Computed values

| crystal | symmetry | system | method | remark | result |
|---|---|---|---|---|---|
| Sc3SnC | Pm-3m | r2SCAN structure | PBEsol + Boltzmann transport with a constant relaxation time | the same calculation in r2SCAN missed its lab check on Hall coefficients for a constant mean free path | ordinary R_H (295 K, B → 0) -4.36 ×10⁻¹⁰ m³/C |
| the reaction CHC* → C2* + H* on Ru(10-11) | - | - | optB88-vdW//rev-vdW-DF2 | the same calculation in rev-vdW-DF2 missed its lab check | activation energy from the adsorbed reactant 1.51 eV |
| perovskite-phase SrTiO₃ with Zr occupying 1 of the Ti sites in 8 formula units | - | stress-free, space group R3 | r2SCAN+rVV10 | not checked against measurements | average bond length at the Sr sites 2.728 Å; minimum bond length around Sr 2.552 Å; effective number of nearest neighbors around Sr 10.8; maximum strontium offset with respect to its site in the ideal structure 0.12 Å; average bond length at the Ti sites 1.948 Å; minimum bond length around Ti 1.878 Å |
| SiF3 adsorbed on Si-terminated TaSi2(10-12) | - | - | rev-vdW-DF2 | - | q_ads (Bader) -0.41 e; ΔΦ (after minus before adsorption) at one adsorbate per 1.53 nm² 0.58 eV; highest harmonic wavenumber of the adsorbate 841 1/cm |
| wurtzite-structure ZnO with 16.7% of its cation sites occupied by Mg | - | (0001)-oriented film at +2% biaxial strain, single Zn₄₀Mg₈O₄₈ special quasirandom structure, monodomain | r2SCAN+rVV10 | - | frozen-ion piezoelectric stress coefficient e33 -0.52 C m⁻²; ionic contribution to the piezoelectric coefficient e33 2.26 C m⁻²; clamped-ion elastic stiffness constant c33 273 GPa |
| SiMe3(OEt) adsorbed on bare Cu(111) | - | non-dissociative adsorption, θ = 0.67 nm⁻² | r2SCAN+rVV10 | - | E_def(surface) 0.05 eV; adsorbate strain energy (distortion/interaction analysis) 0.09 eV; interaction energy of adsorbate and substrate frozen in their adsorbed geometries -0.95 eV; change in nonlocal dispersion energy on adsorption -0.55 eV |
| gas-phase reaction Ru(dmbd)(CO)3 → Ru(CO)3 + dmbd | - | dmbd: 2,3-dimethylbutadiene | RPBE//PBE0-D3(BJ) | not checked against measurements | ΔH_298K of reaction 197.2 kJ mol⁻¹ |
| reaction RuF5* + Si* → RuF4* + SiF* on Ru/Si-terminated CsCl-type RuSi(110) | - | - | optB88-vdW//rev-vdW-DF2 | this method puts whole depositions too far uphill | surface reaction energy ΔE, each adsorbate in its own cell -1.57 eV |
| Mo3Te4 | R-3 | r2SCAN structure | r2SCAN + Boltzmann transport with a constant mean free path | not checked against measurements | orbital MR (B ⊥ I, Bλ = 100 T nm, three-axis average) 5.8 %; orbital MR (B ⊥ I, Bλ = 1000 T nm, three-axis average) 130 %; longitudinal orbital magnetoresistance Δρ/ρ at Bℓ = 100 T nm, averaged over three axes 3.1 %; longitudinal orbital magnetoresistance Δρ/ρ at Bℓ = 1000 T nm, averaged over three axes 48 % |
| gas-phase reaction TiHBr3 → TiBr2 + HBr | - | - | ωB97M-V//PBE0-D3(BJ) | not checked against measurements; unsure, as CCSD(T) disagrees | ΔH_298K for the reaction 184.0 kJ mol⁻¹; ΔG (298 K, 1 bar) 138 kJ mol⁻¹; ΔG (500 K, 1 bar) 107 kJ mol⁻¹; ΔG (700 K, 1 bar) 77 kJ mol⁻¹ |
| AlH2(Me-amd) adsorbed on Al-terminated RuAl(100) | - | Me-amd: N,N'-dimethylacetamidinate | RPBE//rev-vdW-DF2 | the same calculation in rev-vdW-DF2 missed its lab check | adsorption energy E_ads (negative = bound) -1.32 eV; formation energy (reference phases: Al(s), CH₄(g), NH₃(g), H₂(g)) 3.66 eV |
| conversion of surface-bound cyclo[C(CH₂CH₃)(O)CHCHCHCH] to cyclo[C(CH₂CH₃)(O)CHCCHCH] by O adatoms, with OH* as co-product, on Rh(211) | - | - | harmonic transition-state theory on r2SCAN+rVV10//rev-vdW-DF2 | the same calculation in rev-vdW-DF2 missed its lab check on barriers; a lower minimum lies just before the saddle; the slab's lower magnetic state isn't used | log10 of the site-normalized forward rate constant in s⁻¹ at unit coverages, 200 °C 5.0; log10 of the site-normalized forward rate constant in s⁻¹ at unit coverages, 300 °C 6.4; log10 of the site-normalized forward rate constant in s⁻¹ at unit coverages, 400 °C 7.3 |
| NiCl₂(10-14) surface | - | reaction Ni* + 2 Cl* + HI(g) → Ni vacancy + NiClI(g) + HCl(g) at a top Ni atom (originally bonded to 5 Cl), 1.44 nm² supercell | RPBE//r2SCAN+rVV10 | r2SCAN+rVV10 missed its lab check on which materials etch | energy change of the overall reaction per etched atom 1.11 eV |
| α-cristobalite SiO2(101) with 4.9 single silanols per nm² | - | reaction O-Hf(C5H5)(NMe2)2* + NH2 → O-Hf(C5H5)(NMe2)(NMeCH2)* + NH3 (hydrogen abstraction by a radical; following O-H* + HfCp(NMe2)3 → O-Hf(C5H5)(NMe2)2* + HNMe2; the grafted Hf is bonded to one O of the surface), 1.63 nm² cell | ωB97M-V//r2SCAN+rVV10 | not checked against measurements; depends on whether the radical takes a hydrogen bond | E_a from the adsorbed state 0.30 eV; energy of the transition state above the separated reactants 0.15 eV; E_a,rev (from adsorbed products) 1.17 eV; overall energy barrier including desorption (largest rise from any state to a later one) 0.30 eV |
| Si(111) slab bearing a single chemisorbed CH₃ on every top-layer atom | - | band of the antisymmetric C-H stretch of CH3 bonded to Si (18 modes per cell), 1.2 nm² surface cell | r2SCAN+rVV10 | - | mean length of the bonds involved in the stretch 1.093 Å; Cartesian spring constant between the bonded atoms along the internuclear axis 30.3 eV/Å² |
| substitutional Cu at the Nb site 3.3 Å below the Si-terminated NbSi₂(10-12) surface | - | - | r2SCAN+rVV10 on rescaled rev-vdW-DF2 geometries | the same calculation in rev-vdW-DF2 missed its lab check on pure metals | substitutional formation energy E_form (Cu supplied by solid copper, Nb removed to solid niobium) 3.01 eV; segregation energy relative to the equivalent site 4.1 Å below the surface (negative if this site is favored) -0.63 eV |
| dissociation of HS₂O₃⁻ into H⁺ and S₂O₃²⁻ in water | - | ligand, in any protonation state: thiosulfate | PBE0-D3(BJ)/SMD//B3LYP-D4 with no outer waters and a literature proton hydration energy | the same calculation in ωB97M-V/SMD missed its lab check; the method's mean absolute error on like measurements is 3.8 log units | ionisation constant pKa at 25 °C 10.7 |
| gaseous Zn(OH) | - | name: hydroxozinc | binary-encounter-Bethe (BEB) theory on Hartree-Fock orbitals with an ωB97M-V threshold | not checked against measurements | σ_ion (total, electron impact, 10 eV) 0.161 Å²; σ_ion (total, electron impact, 12 eV) 0.404 Å²; σ_ion (total, electron impact, 15 eV) 0.988 Å²; σ_ion (total, electron impact, 20 eV) 1.91 Å²; σ_ion (total, electron impact, 30 eV) 3.23 Å²; σ_ion (total, electron impact, 50 eV) 4.43 Å² |
| Heusler SnCuRh₂ | - | - | RPBE | not checked against measurements | ρ₀λ figure of merit in the constant-mean-free-path approximation 14.1 ×10⁻¹⁶ Ω m² |
| 4H-SiC | P63mc | interstitial N, in the lowest form on its migration path | HSE06 | a rival form or path lies close; not checked against measurements | algebraically smallest eigenvalue of P_ij, the elastic dipole tensor, in the -1 charge state with E_F at the valence-band edge (positive if the crystal expands) 5.8 eV; P_2 (principal elastic dipole components ordered P_1 ≤ P_2 ≤ P_3, positive = expansive), q = -1, E_F = E_VBM 6.6 eV; largest eigenvalue of the defect force-dipole tensor at charge -1, with the Fermi level at the valence band edge (positive when the defect expands the lattice) 33.6 eV |
| the gas-phase dissociation BF(NH2) → BF + NH2 | - | - | ωB97M-V//ωB97X-D3(BJ) | not checked against measurements | bond dissociation energy at 0 K 3.27 eV |
| thermal ALD of TiAl on Al-terminated γ-TiAl(110) from Ti(N(CH3)2)3Cp, then Al(CH3CH(CH2)CH3)3 | - | doses: 10 Pa for 2 s then 100 Pa for 10 s, with 5 s purges | a mean-field microkinetic model on optB88-vdW//rev-vdW-DF2 (worse than guessing on published processes) | this model missed its lab check; the model has no sink for the precursor's carbon, so any that stays limits growth; saturation is unsure, as dense layers rebuild the surface; no growth of TiAl, with solid C favoured; that may be false, as this functional puts deposition too far uphill; the co-reactant alone keeps depositing its own metal; not yet steady | net Al GPC at 400 °C 0.30 atoms/nm²; net Ti GPC at 400 °C 0.00 atoms/nm² |
| gaseous SiH2=NH | - | name: silanimine | ωB97M-V//ωB97X-D3(BJ) | - | energy change on structural relaxation of the cation after vertical ionization -0.73 eV |
| adsorbate-free Co(0001) surface | - | ordered monolayer of the carboxylic acid C9H18O2 (R-COOH → RCOO* + ½ H2, R = octyl), surface density 3.81 molecules per nm², 1 in each cell | r2SCAN+rVV10 on rev-vdW-DF2 geometries | not checked against measurements | monolayer formation energy per molecule from the uncoated substrate and the vapor (negative values favorable) -1.70 eV; WF of the uncoated surface 5.11 eV |